Relaxed structures from a DFT study of these cases:
- In in place of one Si atom in the top plane of the Ni/Si-terminated NiSi(010) surface; axes b < a < c
- In in place of one Si atom 1.6 Å below the Ni/Si-terminated NiSi(010) surface; axes b < a < c
- In in place of one Si atom 3.3 Å below the Ni/Si-terminated NiSi(010) surface; axes b < a < c
- In in place of one Si atom 5.0 Å below the Ni/Si-terminated NiSi(010) surface; axes b < a < c

They can include metastable forms, forms that only their symmetry keeps from distorting, and reference structures, such as a clean host or a free molecule. Many lattices were held, and may come from another functional. Learned potentials proposed many of the starting structures, and made any amorphous part.

A slab (1 In, 28 Ni and 27 Si atoms), relaxed in rev-vdW-DF2 with the first 16 atoms held:
56
Lattice="7.6088 0 0 -0.6272 7.5829 0 0 0 23.6" pbc="T T F"
Ni 6.301 1.15 5.5
Ni 0.941 2.583 5.5
Si 3.208 2.787 5.5
Si 6.317 3.427 5.5
Ni 2.183 4.942 5.5
Ni 4.431 6.374 5.5
Si 6.699 6.578 5.5
Si 2.199 7.218 5.5
Si 4.782 0.365 7.181
Si 0.283 1.005 7.181
Ni 2.55 1.209 7.181
Ni 4.799 2.641 7.181
Si 0.664 4.156 7.181
Si 3.774 4.796 7.181
Ni 6.041 5 7.181
Ni 0.681 6.433 7.181
Si 3.194 2.791 8.834
Si 6.321 3.413 8.836
Si 6.688 6.583 8.84
Si 2.204 7.206 8.837
Ni 6.291 1.14 8.867
Ni 0.93 2.573 8.867
Ni 2.172 4.932 8.878
Ni 4.424 6.363 8.868
Si 4.766 0.368 10.52
Si 0.284 0.99 10.527
Ni 2.554 1.213 10.511
Ni 4.796 2.643 10.515
Si 0.64 4.152 10.527
Si 3.789 4.768 10.516
Ni 6.049 4.998 10.521
Ni 0.678 6.44 10.522
Ni 2.185 4.927 12.135
Ni 6.283 1.141 12.18
Ni 0.921 2.566 12.191
Si 3.189 2.786 12.207
Si 6.304 3.402 12.198
Ni 4.422 6.371 12.174
Si 6.682 6.593 12.203
Si 2.227 7.218 12.182
Si 0.631 4.187 13.839
Ni 6.023 4.995 13.79
Ni 0.721 6.444 13.754
Si 4.802 0.371 13.895
Si 0.273 0.941 13.889
Ni 2.551 1.187 13.868
Ni 4.766 2.65 13.874
Si 3.753 4.827 13.874
Ni 6.276 1.16 15.427
Ni 0.891 2.557 15.371
Ni 2.092 4.931 15.416
Ni 4.358 6.369 15.437
Si 3.135 2.883 15.474
Si 6.368 3.45 15.493
Si 2.244 7.184 15.512
In 6.927 6.444 16.1

A slab (1 In, 28 Ni and 27 Si atoms), relaxed in rev-vdW-DF2 with the first 16 atoms held:
56
Lattice="7.6088 0 0 -0.6272 7.5829 0 0 0 23.6" pbc="T T F"
Ni 6.301 1.15 5.5
Ni 0.941 2.583 5.5
Si 3.208 2.787 5.5
Si 6.317 3.427 5.5
Ni 2.183 4.942 5.5
Ni 4.431 6.374 5.5
Si 6.699 6.578 5.5
Si 2.199 7.218 5.5
Si 4.782 0.365 7.181
Si 0.283 1.005 7.181
Ni 2.55 1.209 7.181
Ni 4.799 2.641 7.181
Si 0.664 4.156 7.181
Si 3.774 4.796 7.181
Ni 6.041 5 7.181
Ni 0.681 6.433 7.181
Si 3.2 2.782 8.835
Si 6.324 3.406 8.829
Si 6.689 6.587 8.837
Si 2.203 7.212 8.842
Ni 6.29 1.139 8.88
Ni 0.938 2.573 8.861
Ni 2.168 4.933 8.86
Ni 4.419 6.367 8.888
Si 4.752 0.376 10.543
Si 0.328 0.992 10.5
Ni 2.57 1.222 10.536
Ni 4.791 2.649 10.534
Si 0.636 4.158 10.517
Si 3.757 4.726 10.496
Ni 6.049 4.989 10.488
Ni 0.684 6.442 10.522
Ni 4.407 6.274 12.043
Ni 6.359 1.197 12.078
Ni 0.935 2.602 12.194
Si 6.3 3.453 12.212
Ni 2.153 4.926 12.171
Si 6.667 6.606 12.186
Si 2.169 7.212 12.237
Si 3.203 2.758 12.279
Si 0.228 1.067 13.923
Ni 4.799 2.802 13.939
Si 0.62 4.19 13.874
Si 3.742 4.868 13.871
Ni 6.027 5.055 13.858
Ni 0.614 6.461 13.903
In 4.937 0.302 14.014
Ni 2.484 1.18 13.966
Ni 2.106 4.9 15.448
Ni 0.901 2.654 15.468
Si 3.156 2.884 15.51
Si 6.356 3.565 15.636
Si 6.63 6.666 15.609
Si 2.213 7.12 15.607
Ni 6.487 1.26 15.71
Ni 4.414 6.044 15.715

A slab (1 In, 28 Ni and 27 Si atoms), relaxed in rev-vdW-DF2 with the first 16 atoms held:
56
Lattice="7.6088 0 0 -0.6272 7.5829 0 0 0 23.6" pbc="T T F"
Ni 6.301 1.15 5.5
Ni 0.941 2.583 5.5
Si 3.208 2.787 5.5
Si 6.317 3.427 5.5
Ni 2.183 4.942 5.5
Ni 4.431 6.374 5.5
Si 6.699 6.578 5.5
Si 2.199 7.218 5.5
Si 4.782 0.365 7.181
Si 0.283 1.005 7.181
Ni 2.55 1.209 7.181
Ni 4.799 2.641 7.181
Si 0.664 4.156 7.181
Si 3.774 4.796 7.181
Ni 6.041 5 7.181
Ni 0.681 6.433 7.181
Si 3.198 2.794 8.833
Si 6.325 3.413 8.836
Si 6.691 6.575 8.848
Si 2.202 7.204 8.837
Ni 6.289 1.137 8.87
Ni 0.935 2.577 8.861
Ni 2.175 4.931 8.87
Ni 4.42 6.359 8.875
Si 4.735 0.35 10.533
Si 0.293 1.006 10.513
Ni 2.556 1.213 10.502
Ni 4.788 2.631 10.515
Si 0.653 4.177 10.529
Si 3.779 4.761 10.529
Ni 6.055 4.99 10.514
Ni 0.687 6.46 10.543
Ni 6.26 1.126 12.106
Ni 4.406 6.342 12.147
Ni 0.968 2.604 12.152
Si 6.326 3.352 12.17
Ni 2.19 4.946 12.187
Si 6.658 6.613 12.189
Si 3.248 2.708 12.264
Si 2.24 7.264 12.27
Si 3.865 4.774 13.725
Ni 6.12 4.955 13.703
Si 0.221 1.059 13.752
Ni 0.629 6.5 13.843
Ni 2.493 1.246 13.919
Si 0.726 4.169 13.921
Ni 4.785 2.571 14.022
In 3.84 7.494 14.932
Ni 2.282 5.271 15.256
Ni 1.009 2.535 15.535
Si 6.476 3.343 15.541
Si 6.437 6.375 15.535
Ni 6.664 1.05 15.636
Si 3.148 3.152 15.592
Ni 4.793 4.792 15.826
Si 1.407 0.214 15.911

A slab (1 In, 28 Ni and 27 Si atoms), relaxed in rev-vdW-DF2 with the first 16 atoms held:
56
Lattice="7.6088 0 0 -0.6272 7.5829 0 0 0 23.6" pbc="T T F"
Ni 6.301 1.15 5.5
Ni 0.941 2.583 5.5
Si 3.208 2.787 5.5
Si 6.317 3.427 5.5
Ni 2.183 4.942 5.5
Ni 4.431 6.374 5.5
Si 6.699 6.578 5.5
Si 2.199 7.218 5.5
Si 4.782 0.365 7.181
Si 0.283 1.005 7.181
Ni 2.55 1.209 7.181
Ni 4.799 2.641 7.181
Si 0.664 4.156 7.181
Si 3.774 4.796 7.181
Ni 6.041 5 7.181
Ni 0.681 6.433 7.181
Ni 6.297 1.137 8.847
Si 6.361 3.433 8.814
Si 6.686 6.585 8.837
Si 2.203 7.172 8.814
Ni 0.928 2.577 8.888
Si 3.194 2.791 8.851
Ni 2.166 4.92 8.882
Ni 4.423 6.364 8.876
Ni 2.502 1.13 10.423
Ni 4.894 2.672 10.399
Si 4.744 0.392 10.524
Si 0.237 0.983 10.541
Si 3.781 4.817 10.542
Ni 6.053 5.019 10.531
Ni 0.645 6.439 10.544
Si 0.656 4.161 10.576
Ni 6.244 1.14 12.227
Ni 0.766 2.555 12.207
Ni 2.164 5.029 12.217
Ni 4.398 6.419 12.227
Si 6.667 6.572 12.248
In 3.249 2.675 12.298
Si 6.236 3.437 12.252
Si 2.15 7.274 12.262
Si 0.239 0.995 13.944
Si 0.655 4.152 13.879
Ni 6.058 5.017 13.945
Ni 0.628 6.423 13.921
Si 4.798 0.402 14.016
Si 3.783 4.872 13.961
Ni 2.505 1.074 14.11
Ni 4.934 2.691 14.158
Ni 0.92 2.561 15.472
Si 3.155 2.851 15.529
Ni 2.118 4.877 15.486
Ni 4.427 6.359 15.546
Ni 6.336 1.121 15.58
Si 6.695 6.624 15.634
Si 6.478 3.471 15.679
Si 2.26 7.095 15.651

A slab (1 In, 28 Ni and 27 Si atoms), relaxed in rev-vdW-DF2 with the first 16 atoms held:
56
Lattice="7.6088 0 0 -0.6272 7.5829 0 0 0 23.6" pbc="T T F"
Ni 6.301 1.15 5.5
Ni 0.941 2.583 5.5
Si 3.208 2.787 5.5
Si 6.317 3.427 5.5
Ni 2.183 4.942 5.5
Ni 4.431 6.374 5.5
Si 6.699 6.578 5.5
Si 2.199 7.218 5.5
Si 4.782 0.365 7.181
Si 0.283 1.005 7.181
Ni 2.55 1.209 7.181
Ni 4.799 2.641 7.181
Si 0.664 4.156 7.181
Si 3.774 4.796 7.181
Ni 6.041 5 7.181
Ni 0.681 6.433 7.181
Ni 0.918 2.49 8.769
Si 3.177 2.804 8.849
Ni 2.239 4.996 8.793
Ni 6.274 1.14 8.894
Si 6.268 3.418 8.858
Ni 4.416 6.405 8.9
Si 6.687 6.573 8.884
Si 2.19 7.259 8.867
Si 4.767 0.39 10.581
Si 0.255 1.076 10.591
Ni 2.554 1.26 10.588
Ni 4.744 2.675 10.588
In 0.739 4.136 10.62
Si 3.7 4.834 10.598
Ni 5.939 5.015 10.576
Ni 0.673 6.617 10.572
Ni 6.266 1.139 12.276
Si 3.171 2.795 12.336
Si 6.249 3.42 12.313
Ni 4.422 6.412 12.261
Si 6.688 6.58 12.251
Si 2.19 7.265 12.298
Ni 2.266 5.003 12.426
Ni 0.911 2.46 12.456
Si 4.792 0.365 13.998
Si 0.243 0.938 14.028
Ni 2.552 1.174 14.019
Ni 4.783 2.642 13.989
Si 0.644 4.182 13.966
Si 3.835 4.822 14.031
Ni 6.061 5.023 13.978
Ni 0.656 6.449 13.967
Ni 0.903 2.559 15.484
Ni 2.153 4.923 15.507
Ni 6.262 1.123 15.578
Si 3.145 2.861 15.591
Si 6.384 3.399 15.605
Ni 4.424 6.369 15.58
Si 2.277 7.172 15.626
Si 6.683 6.635 15.686
